Computed values

Q: What does r2SCAN give for the neutral zinc vacancy (next to 4 Se) in MgZn3SSe3 [No. 156] (32-atom cell)?
A: The calculated widest gap in the density of states around EF is 2.139 eV and the calculated HOMO-LUMO energy gap ΔEHL is 0.000 eV.